## SiC (Cm)
GFN1-xTB (tight binding) results
enthalpy of mixing ΔH_mix with respect to pure C2/m silicon and C2/m carbon: 120.6 meV per atom